crystal  symmetry  case  functional  remark  result
Si adatom on Fe2P-structured Pd2Si(11-20) with Pd termination  -  lowest-energy termination, no surface reconstruction  r2SCAN  not checked against measurements; the vibrations may not be converged with the k-points; a lower path may exist; no saddle was resolved above the path's highest minimum; the saddle point is unconfirmed; this ideal face wouldn't be stable in equilibrium; the crystal distorts easily, so it may depend on the cell; may be far off, as the crystal is nearly unstable  Vineyard prefactor for hopping across [001] 3.0 THz
[CuF4(H2O)2]- (solvent: water)  -  octahedral coordination, spin triplet  B3LYP-D4/C-PCM with 12 explicit outer waters  -  average bond distance r(Cu–F) 1.925 Å; average Cu–Ow bond distance 2.021 Å; number of hydrogen bonds accepted from the solute by outer-shell water molecules 4; count of accepted hydrogen bonds from outer-sphere water 7
adsorbate-free Al(111)  -  O atom (bonded to H and C, and to Al of the surface) of intact adsorbed iPrOH, adsorbate coverage of 0.91 per nm²  r²SCAN+rVV10  -  bond distance R(O–H) 0.97 Å; bond distance R(O–C) 1.47 Å; adsorbate–substrate bond distance d(O–Al) 2.00 Å; height above the topmost non-hydrogen atom of the adsorbate-free surface 2.3 Å
gaseous SiHI(N(CH3)2)2  -  -  ωB97X-D3(BJ)  -  total dipole moment 2.57 D
amino-functionalized (001) facet of monoclinic-phase HfO2, carrying 3.8 NH2 bridges and 3.8 OH bridges per nm²  -  Xe atom (no bond to the surface) of reacted XeF2 (split into Xe (with no bond to the surface) and 2 × F (on Hf)), adsorbate coverage of 0.95 per nm²  r²SCAN ΔSCF on r²SCAN+rVV10 geometries  not checked against measurements; the surface is metastable, as it has a lower form; other products may be lower  XPS chemical shift of Xe 3d5/2 vs. Xe bonded to 2 F in XeF2(g) -4.66 eV; Xe 3d5/2 binding-energy shift excluding final-state relaxation, relative to Xe coordinated to 2 F in gaseous XeF2 -3.85 eV; final-state relaxation contribution to the Xe 3d5/2 chemical shift from xenon bonded to 2 fluorine atoms in the free XeF2 molecule -0.81 eV
GaSb (F-43m) with Cd on 6.25% of the Ga sites (1.1×10²¹ cm⁻³)  -  periodic array of neutral dopants, at the undoped r2SCAN+rVV10 lattice  r2SCAN  the same calculation in HSE06 missed its lab check  change in conductivity effective mass on including SOC (pristine host, rigid-band model, same hole density) 29 %
rutile SnO2  P42/mnm  interstitial O, net spin 1 μB at charge +1 and 0 μB at charge 0  r2SCAN  one charge would lose its carrier to a band; from an extrapolated curve; such barriers missed their lab check, and real ones can be far lower  electron capture barrier from Marcus theory (initial charge state +1) 0.04 eV; classical h⁺ capture barrier (CCD curve crossing, q_initial = 0) 0.33 eV; Marcus hole-capture barrier, q = 0 0.34 eV
RuCl2 adsorbed on Al/Ru-terminated RuAl(110)  -  -  r²SCAN+rVV10//rev-vdW-DF2  the same calculation in rev-vdW-DF2 missed its lab check; the slab's lower magnetic state isn't used  formation energy, ΔE_form, using solid Ru, HCl gas and H2 gas as references -1.51 eV
Mo(110), with half a layer of O in threefold hollows (2×1)  -  band of the in-plane vibration of H bonded to three Mo (mixed with the up-and-down vibration of H bonded to three Mo; the higher in wavenumber of 2 such; one mode per cell) at the reacting site after the step H2O → OH* + H* (H2O dissociates at a bond to H), 1.1 nm² cell  rev-vdW-DF2  such values missed their lab check in r2SCAN+rVV10; the product may have lower forms  harmonic wavenumber 849 cm-1
the aqueous cleavage of the Si-N bond of SiF3-N(SiH3)2 (a cluster model of silicon nitride) by acid hydrolysis with H3O⁺  -  no further explicit waters, etchant at 1 mol/L, associative path  PBE0-D3(BJ)/SMD//B3LYP-D4  this method missed its lab check; the change with temperature is unreliable; with so few waters the barrier may be far off; ωB97M-V's Si-N barriers are far below those from measured etch rates  log10(k_Eyring/s⁻¹) per bond at 80 °C with 1 mol/L etchant -2.3; log10(k_Eyring/s⁻¹) per bond at 160 °C with 1 mol/L etchant -0.6
OH-bearing amorphous SiO2 in reconstructed form, with HF added at 4.1 per nm²  -  recoil ejection of SiF2(OH) from the surface, single trajectory, recoil energy 15.33 eV, whole SiF2(OH) group kicked along the outward surface normal, 1 Si–O bond to the surface, group's Si atom 2.76 Å below the topmost atom, 1.45 nm² cell, 0 K  r²SCAN molecular dynamics  a learned potential made the glass  peak force opposing SiF2(OH) ejection 6.19 eV/Å; vertical displacement of SiF2(OH) at maximum force 0.830 Å; ejection angle from the surface normal as the SiF2(OH) clears the surface 60 °; parallel kinetic energy E∥ of SiF2(OH) on clearing the surface 0.49 eV; KE_rot + KE_vib of SiF2(OH) as it clears the surface 0.43 eV; kinetic energy Ek of the slab as the SiF2(OH) comes free of the surface 3.66 eV
Ga-doped MgZnO2 (Pmc2₁), 12.5% Ga_Zn, 2.6×10²¹ cm⁻³  -  long-range-ordered alloy, regularly spaced neutral dopants, constrained to the pristine r2SCAN cell, no SO coupling  HSE06 on r²SCAN geometries  not checked against measurements  ratio of doped to pristine band group velocity at the Fermi level, with supercell folding corrected for 1.05; unfolded spectral weight at the Fermi level 97 %; Ga band character at EF 7.0 %; projected weight of the undoped band on the atom to be replaced, at the Fermi surface 3.9 %
bare Cu(100)  -  one impact of a neutral 25 eV Ar atom, incident along the normal, on a line that passes 0.95 Å from Cu at the top and 1.75 Å from Cu at the top, slab at 0 K, at the moment of the greatest force on the projectile  r²SCAN+rVV10 on r²SCAN geometries  not checked against measurements; one trajectory, not a mean  P.E. w.r.t. the resting slab and a non-interacting projectile 11.74 eV
monoclinic β-Ga2O3 (C2/m) with 4.17% of the Ga atoms replaced by Bi (1.6×10²¹ cm⁻³)  -  charge-neutral periodic doping, site bonded to 6 oxygen atoms, cell fixed to the undoped r2SCAN lattice, dopant site symmetry m, no spin-orbit interaction  HSE06 on r²SCAN geometries  not checked against measurements  doping-induced shift of the lowest sublevel of the split valence band edge -0.057 eV; spectral weight in the lowest-energy level arising from valence band edge splitting 16 %; shift of the second-lowest VBM sublevel (doped − undoped) 0.004 eV; spectral weight of the second-lowest sublevel of the split valence band edge 73 %
zinc and silicon co-doped Al0.67Sc0.33N, rocksalt phase, at 4.17% and 4.17% of the cation sites, respectively  -  zero stress, one Al28Sc16Si2Zn2N48 special quasirandom structure (SQS)  r²SCAN+rVV10  -  mean qB(Al) 2.52 e; mean qB(Sc) 1.89 e; mean qB(Zn) 1.15 e; mean qB(Si) 3.07 e; mean qB(N) -2.28 e
V on Ni's site in amorphous Ni60Nb40  -  mean over sites  r2SCAN  not checked against measurements; a learned potential made the glass; only 2 sites gave a value  site-substitution energy against elemental bulk V and Ni 0.71 eV
NH2/H-terminated AlN(10-10) (one NH2 on each surface Al, one H on each surface N)  -  band of the Al-N stretch of NH2 bonded to Al and Hf (mixed with the antisymmetric Al-N stretch of NH bonded to three Al; one mode per cell) at the reacting site after the step N-H* + HfCl4 → N-HfCl3* + HCl, simulation cell of 0.9 nm²  rev-vdW-DF2  not checked against measurements; the product may have lower forms  IIR per cell (E ⊥ surface) 27 km/mol
HfSiO4  I41/amd  Ti on Hf's site next to a vacancy of O, charge +1, spin 1/2, about Cs symmetry, nucleus: Ti with 7 O at 2.02 to 2.50 Å, part of the defect and with the most spin  r²SCAN on HSE06 geometries  transition-metal guests' couplings missed their lab check; much of the isotropic part may be the PAW potential's error; the orbital term is left out, and may be large; in a test radical the isotropic part was over 25% off the all-electron value  ⁴⁷Ti isotropic hyperfine coupling constant 23.9 MHz
(0001) face of beta-Si3N4 carrying 6.0 NH2 sites and 6.0 NH sites per nm²  -  band of the wag of CH2 bonded to two C (mixed with the bend of CH bonded to two C and Ru; C-C stretch of CH bonded to two C and Ru; one mode per cell) at the reacting site after the step N-H* + Ru(EtCp)(dmpd) → N-Ru(EtCp)* + Hdmpd (dmpd = 2,4-dimethylpentadienyl), simulation cell of 1.5 nm²  rev-vdW-DF2  not checked against measurements; the product may have lower forms  IIR per cell (E ⊥ surface) 4.5 km/mol
reaction Ru(C2H5)(Cp)* → Ru(C2H5)* + (Cp)* on Ru(10-11)  -  -  rev-vdW-DF2  this method missed its lab check; an adsorbate's ring lies on the surface, and has nearly left its metal; the barrier may be too low, as DFT didn't follow the whole path  transition-state energy relative to the adsorbed reactant 0.13 eV
Ga vacancy near the pseudomorphic Al0.5Ga0.5N/GaN(0001) interface  -  1.0 Å inside Al0.5Ga0.5N, measured from interface 2 with the N-polar (000-1) face of GaN, bonded to 4 N  HISS  one site in one model; shallow levels aren't counted; the defect moves or rebonds away from this site; a broken-symmetry spin state  equilibrium trap charge state with the Fermi level at Ev of GaN 4 e; stable charge state at the CBM of GaN -3 e
gaseous RhCp(CO)(OH2)  -  name: aqua(carbonyl)(cyclopentadienyl)rhodium  G0W0@ωB97X-D3(BJ)//ωB97X-D3(BJ)  not checked against measurements  ionization energy of occupied level 1, counted from the highest, degenerate levels grouped 6.5 eV; ionization energy of occupied level 2, counted from the highest, degenerate levels grouped 7.5 eV; ionization energy of occupied level 3, counted from the highest, degenerate levels grouped 8.1 eV; ionization energy of occupied level 4, counted from the highest, degenerate levels grouped 8.8 eV; ionization energy of occupied level 5, counted from the highest, degenerate levels grouped 9.4 eV; ionization energy of occupied level 6, counted from the highest, degenerate levels grouped 9.8 eV
a free-standing (100) film of 6 cation layers cut from polar orthorhombic (Pca21) Hf0.5Zr0.5O2  -  polar axis c, Hf and Zr in alternate planes, 1×2 cell, bare, doped with 2 Sm for Hf and 1 O vacancy per 51 Å² cell, dopants in the outermost cation layer at the face with the lower vacuum level before doping  PBEsol on r²SCAN+rVV10 geometries  not checked against measurements; the doped film is only metastable  energy of solution of Sm from cubic bixbyite Sm2O3, releasing monoclinic HfO2 -0.049 eV per Sm; vacuum-level offset relative to its undoped value (high-E_vac face minus low-E_vac face, labelled prior to doping) 1.29 eV
a-In-Zn-O (cation ratio In:Zn = 2:1)  -  O atom (neighbours In at 2.07 Å (which has 5 O), In at 2.21 Å (5 O), In at 2.26 Å (6 O), In at 2.28 Å (6 O); 2.63 Å from the defect) at interstitial H (charge -1; as H on metal; nearest metals In at 1.8 Å, In at 1.9 Å, Zn at 2.9 Å, In at 3.0 Å and In at 3.2 Å)  HSE06 on r²SCAN geometries  such values missed their lab check; a learned potential made the glass; usually not the lowest form at this charge  ¹⁷O NMR quadrupolar coupling parameter C_Q 3.63 MHz; electric field gradient asymmetry parameter 0.58
H in place of one Rh atom 0.5 Å below the Si-terminated MnP-type RhSi(011) surface  -  axes b < a < c, H sits at the side of the vacancy, whose formation is included  r²SCAN+rVV10 on rescaled rev-vdW-DF2 geometries  the same calculation in rev-vdW-DF2 missed its lab check on pure metals; metastable, as the impurity lies lower away from the site  E_f(H_Rh) with μ_H = ½ E(H2, g) and μ_Rh from bulk Rh 2.08 eV; energy change on moving the impurity to this site from an equivalent site 3.3 Å below the surface -0.85 eV
a-InGaZnO4 terminated by OH at an areal density of 6.9 nm⁻²  -  band of the O-H stretch of OH bonded to Ga (one mode per cell) at the reacting site before the step O-H* + O-ZnEt* → (O)2Zn* + C2H6 (earlier: ZnEt2 binds at O-H and loses Et as C2H6), simulation cell of 1.2 nm²  PBEsol  such values missed their lab check in r2SCAN+rVV10; one small patch, and a learned potential made the glass  harmonic wavenumber 3716 cm-1
C  Fd-3m  point defect C_{i}, total magnetic moment 0 μB for q = 0 and 1 μB for q = -1  DD-r²SCAN  the spin is unsure; may be a broken-symmetry spin state  (0/1-) charge transition level above the VBM 4.48 eV; (0/1-) charge transition level below the CBM 1.11 eV
amorphous In-Ga-Zn-O (In:Ga:Zn = 2:1:3)  -  O atom (neighbours Zn at 1.95 Å (which has 4 O), Zn at 1.99 Å (4 O), Zn at 2.05 Å (4 O), Ga at 2.14 Å (4 O); 2.55 Å from the defect) at an O vacancy holding one H (charge +1; as H on metal; the missing O was bonded to 2 In, 1 Ga and 1 Zn; nearest metals Ga at 1.7 Å, In at 2.2 Å, In at 2.5 Å, Zn at 2.5 Å and Ga at 3.2 Å)  LAK on r²SCAN geometries  such values missed their lab check; a learned potential made the glass; the sign means little, as η is near 1  ¹⁷O NMR quadrupolar coupling parameter C_Q -1.29 MHz; electric field gradient asymmetry parameter 0.97
a-Ga-Zn-O (cation ratio Ga:Zn = 5:1)  -  Ga atom (bonded to 4 O at 1.80 to 1.94 Å), pristine, quenched model 7  r2SCAN  such values missed their lab check; a learned potential made the glass  C_Q (e²qQ/h) of ⁷¹Ga 24.7 MHz; electric field gradient asymmetry parameter 0.66
ZrCp(NMe2)3 adsorbed on bare β-Ga2O3(010)  -  molecular adsorbate, areal density 0.73 nm⁻²  r²SCAN+rVV10  the surface is metastable, as it has a lower form; a bond of the surface opens  substrate deformation energy E_def,sub 2.07 eV; energy cost of distorting the adsorbate from its free geometry to its adsorbed geometry 3.09 eV; adsorbate-surface interaction energy relative to the deformed fragments -9.84 eV; non-local dispersion part of the adsorption energy -1.03 eV
amorphous In-Ga-Zn-O (In:Ga:Zn = 1:2:1)  -  In atom (neighbours O at 2.07, 2.08, 2.08, 2.10 and 2.63 Å; nearest metal Ga at 2.97 Å; 2.81 Å from the defect) at interstitial H (charge +1; as a hydroxyl; nearest metals Ga at 2.3 Å, Ga at 2.4 Å, In at 2.8 Å, Ga at 2.9 Å and In at 3.0 Å)  LAK on r²SCAN geometries  such values missed their lab check, which had only other elements; a learned potential made the glass; includes a lasting rearrangement of the glass  indium-115 quadrupolar coupling C_Q -232 MHz; electric field gradient asymmetry parameter 0.33
TiC  Fm-3m  point defect I_{i}, energetically most favorable site, I from gaseous I2 dislodges C and takes its place, 6 Ti and 13 C around I, host C moved off regular sites  PBEsol on rescaled r²SCAN geometries  not checked against measurements; the small cell strains the interstitial, raising its energy  solution energy E_sol excluding zero-point energy 8.98 eV; zero-point-corrected dissolution energy (zero-point term from r²SCAN) 9.02 eV